According to rev-vdW-DF2, the reaction Pt(CH3)2(Cp)* → Pt(CH3)(Cp)* + CH3* on Pt(111) has a transition-state Pt–C bond length for the bond being broken of 2.15 Å, a TS imaginary mode frequency with a frozen slab (absolute value) of 143 1/cm, a net Bader charge of the adsorbate at the transition state of 0.23 e and a ZPE difference between transition state and initial state of -0.07 eV.